Simulation summary

HSEsol gives an Ir-on-Pd substitution (Ir_Pd) in merenskyite (PdTe2) (25% Ir) an electronic DOS in a window of about ±0.4 eV centered on the Fermi energy of 0.291 states/eV per atom.
PBEsol predicts that a Fe-on-Ni substitution (Fe_Ni) in PdNi2Ge4 [R-3m] (1 in 8) has an electronic DOS in a window of about ±0.4 eV centered on the Fermi energy of 0.391 states/eV per atom.
r2SCAN-L predicts that Sc4Ru3In [P4/mmm] has an electronic DOS in a window of about ±0.4 eV centered on the Fermi energy of 0.528 states/eV per atom.
HSE06 predicts that neutral Sc on the Ir site (Sc_Ir) in Sc3Ir3Ge2Si [P31m] (27-atom cell) has an electronic DOS in a window of about ±0.4 eV centered on the Fermi energy of 0.172 states/eV per atom.
r2SCAN+SOC predicts that an In-on-W substitution (In_W) in epsilon-W2C (1 in 18) has an electronic DOS in a window of about ±0.4 eV centered on the Fermi energy of 0.473 states/eV per atom.
vdW-DF2 gives Ta3Mo13 [Amm2] an electronic DOS in a window of about ±0.4 eV centered on the Fermi energy of 0.558 states/eV per atom.
vdW-DF-C09 predicts that TaCu3Zn2 [P4/mmm] has an electronic DOS in a window of about ±0.4 eV centered on the Fermi energy of 0.413 states/eV per atom.
HSE06 predicts that a neutral Ag-on-Pd antisite in Mg4RhPd2Ag [R-3m] (32-atom cell) has an electronic DOS in a window of about ±0.4 eV centered on the Fermi energy of 0.331 states/eV per atom.
PBEsol gives neutral Co on the Sc site (Co_Sc) in ScCoCuIn [F-43m] (32-atom cell) (remark: doubtful) an electronic DOS in a window of about ±0.4 eV centered on the Fermi energy of 0.725 states/eV per atom.
HSE12s gives Ni8SnAs2 [P-1] an electronic DOS in a window of about ±0.4 eV centered on the Fermi energy of 0.364 states/eV per atom.
HSE06 gives a neutral Mg-on-Ag antisite (5-fold site) in Ba2MgAg3Sn4 [P-4m2] (30-atom cell) an electronic DOS in a window of about ±0.4 eV centered on the Fermi energy of 0.361 states/eV per atom.
r2SCAN+rVV10 predicts that neutral Cr on the Nb site (Cr_Nb) (site 3 of 3) in Nb5Cr [Cmmm] (24-atom cell) has an electronic DOS in a window of about ±0.4 eV centered on the Fermi energy of 1.197 states/eV per atom.
r2SCAN gives MnRuRh2Ga2 [Cm] an electronic DOS in a window of about ±0.4 eV centered on the Fermi energy of 0.466 states/eV per atom, an electron spin polarization in an energy window around EF of 43.41 %, a largest single-site spin moment (m_max) of 3.827 μB and a mixing energy relative to MnRh3Ga2 and MnRu3Ga2 in the Cmmm structure of 6.602 meV/atom.
rVV10 predicts that a neutral Ti-site vacancy (V_Ti) (site 1 of 2) in ZrTi4Se10 [P-3m1] (45-atom cell) has an electronic DOS in a window of about ±0.4 eV centered on the Fermi energy of 0.473 states/eV per atom.
r2SCAN predicts that neutral Ni on the Al site (Ni_Al) (site 3 of 3) in Ni4AuAl3 [P4/mmm] (32-atom cell) (remark: doubtful: the average over energy may be far from the value at the Fermi level itself, and can even change the other way) has an electronic DOS in a window of about ±0.4 eV centered on the Fermi energy of 0.523 states/eV per atom.
rev-vdW-DF2 gives a Ge-on-As substitution (Ge_As) in BaCu6As2 [P4/mmm] (1 in 8) an electronic DOS in a window of about ±0.4 eV centered on the Fermi energy of 0.316 states/eV per atom.
HSE06 gives Pd13Te3 [Fd-3m] an electronic DOS in a window of about ±0.4 eV centered on the Fermi energy of 0.437 states/eV per atom.
r2SCAN+SOC gives Ta substituting for Zr (13-fold site) in Zr4MoIn3 [P4/mmm] (1 in 16) an electronic DOS in a window of about ±0.4 eV centered on the Fermi energy of 0.598 states/eV per atom.
optPBE-vdW predicts that As substituting for Bi in BaAgBi [P-6m2] (25% As) has an electronic DOS in a window of about ±0.4 eV centered on the Fermi energy of 0.188 states/eV per atom.
MGGAC gives Sc4PdIn3 [P4/mmm] an electronic DOS in a window of about ±0.4 eV centered on the Fermi energy of 0.673 states/eV per atom.
HISS gives Pt5Cu [P4/mmm] an electronic DOS in a window of about ±0.4 eV centered on the Fermi energy of 0.885 states/eV per atom.
HSE06 gives ZrPd2Sb [P63/mmc] an electronic DOS in a window of about ±0.4 eV centered on the Fermi energy of 0.429 states/eV per atom.
OFR2 predicts that a neutral C-site vacancy (V_C) (site 3 of 3) in Ta5Ti3C8 [C222] (32-atom cell) has an electronic DOS in a window of about ±0.4 eV centered on the Fermi energy of 0.302 states/eV per atom.
r2SCAN+SOC gives Ir3Ni [P4/mmm] an electronic DOS in a window of about ±0.4 eV centered on the Fermi energy of 1.052 states/eV per atom.